1. Al4 In1 Rh1 Y1 (P4/mmm, #123): r2SCAN average volume per atom 18.8 Å3/atom
2. Ca1 Cu2 Ge1 Te4 (I-42m, #121): PBEsol (remark: without LO-TO splitting) maximum zone-center phonon frequency (no LO-TO splitting) 223 cm-1